DFT results

Crystal & Case & Functional & Remark & Result \\
\hline
amorphous phase of InGaZnO$_{4}$ (3 K/ps quench) & O atom (bonded to 4 Zn; 3.04 Å from the defect) at interstitial H (charge -1; as H on metal; nearest metals Zn at 1.6 Å, Zn at 1.7 Å, Ga at 2.7 Å, In at 2.9 Å and In at 3.3 Å) & HSE06 on r²SCAN geometries & such values missed their lab check; a learned potential made the glass; usually not the lowest form at this charge & electric quadrupole coupling constant C_Q of the O-17 nucleus 1.16 MHz \\
a-InGaO (In:Ga = 1:1) & O atom (bonded to 1 In and 2 Ga; 3.22 Å from the defect) at an O vacancy holding two H (charge +2; as one H on metal and a hydroxyl; the missing O was bonded to 1 In and 2 Ga; nearest metals In at 2.0 Å, Ga at 2.2 Å, Ga at 2.2 Å, Ga at 3.2 Å and In at 3.3 Å) & HSE06 on r²SCAN geometries & such values missed their lab check; a learned potential made the glass; the structure isn't a minimum in HSE06 & electric quadrupole coupling constant C_Q of the O-17 nucleus 5.61 MHz \\
amorphous multicomponent oxide with In, Ga and Zn cations in a mole ratio of 3:1:2 & O atom (bonded to 4 In; 3.21 Å from the defect) at interstitial H (charge +1; as a hydroxyl; nearest metals Ga at 2.4 Å, In at 2.6 Å, In at 2.6 Å, Zn at 2.7 Å and In at 2.8 Å) & HSE06 on r²SCAN geometries & such values missed their lab check; a learned potential made the glass & electric quadrupole coupling constant C_Q of the O-17 nucleus 1.66 MHz \\
amorphous In-Ga-Zn oxide (In:Ga:Zn = 1:3:6) & O atom (bonded to 4 Zn; 2.53 Å from the defect) at interstitial H (charge -1; as H on metal; nearest metals Ga at 1.6 Å, Zn at 2.0 Å, Zn at 2.1 Å, Zn at 3.2 Å and Zn at 3.3 Å) & r2SCAN & such values missed their lab check; a learned potential made the glass; usually not the lowest form at this charge & electric quadrupole coupling constant C_Q of the O-17 nucleus 1.55 MHz; asymmetry η$_{Q}$ of the quadrupole coupling tensor 0.04 \\
amorphous Ga$_{2}$O$_{3}$ & O atom (bonded to 3 Ga; 3.16 Å from the defect) at an O vacancy holding two H (charge +2; as one H on metal and a hydroxyl; the missing O was bonded to 4 Ga; nearest metals Ga at 1.8 Å, Ga at 2.1 Å, Ga at 2.2 Å, Ga at 2.4 Å and Ga at 3.3 Å) & r2SCAN & such values missed their lab check; a learned potential made the glass & electric quadrupole coupling constant C_Q of the O-17 nucleus 5.80 MHz; asymmetry η$_{Q}$ of the quadrupole coupling tensor 0.16 \\
a-InZnO (In:Zn = 2:1) & O atom (bonded to 3 In and 1 Zn at 2.09 to 2.14 Å), sample 2, generated by quenching, no defect introduced & LAK on r²SCAN geometries & such values missed their lab check; a learned potential made the glass & electric quadrupole coupling constant C_Q of the O-17 nucleus -2.46 MHz \\
amorphous multicomponent oxide with In, Ga and Zn cations in a mole ratio of 5:1:6 & O atom (bonded to 2 In, 1 Ga and 1 Zn at 1.98 to 2.34 Å), sample 3, generated by quenching, no defect introduced & LAK on r²SCAN geometries & such values missed their lab check; a learned potential made the glass; the sign means little, as η is near 1 & electric quadrupole coupling constant C_Q of the O-17 nucleus 2.97 MHz \\
amorphous In$_{2}$O$_{3}$ & O atom (bonded to 4 In at 2.08 to 2.25 Å), sample 1, generated by quenching, no defect introduced & r2SCAN & such values missed their lab check; a learned potential made the glass; the sign means little, as η is near 1 & electric quadrupole coupling constant C_Q of the O-17 nucleus 1.29 MHz; asymmetry η$_{Q}$ of the quadrupole coupling tensor 0.91 \\